According to r²SCAN+rVV10, a polar o-phase (Pca21) Hf$_{0.5}$Zr$_{0.5}$O$_{2}$ (011) film with 8 layers of metal ions and vacuum on both sides (polar axis c, Hf and Zr in alternate planes, with 1 × (O replaced by N on the positive face and H⁺ added on the negative face) per 37 Å² cell) (remark: not checked against measurements; sensitive to the arrangement of H) has a ΔE$_{vac}$ (P+ surface minus P− surface) of 0.26 eV. According to LDA on r²SCAN+rVV10 geometries, a free-standing (011) film of 8 cation layers cut from polar orthorhombic (Pca21) ZrO2 (polar axis c, with 1 × (NH2⁻ added on the positive face and H⁺ added on the negative face) per 38 Å² cell) (remark: not checked against measurements; sensitive to the arrangement of H) has a ΔE$_{vac}$ (P+ surface minus P− surface) of 0.65 eV.